Q: What does GW (G₀W₀@PBE) give for K2SbNbO6 (space group Fm-3m)?
A: The calculated band gap is 3.51 eV.

Task: estimate the HSE06@PBE result for a (1 0 0)-oriented surface of orthorhombic HZO (space group Pmmn, #59) (film 8.9 angstroms in thickness).
Answer: calculated band gap 4.87 eV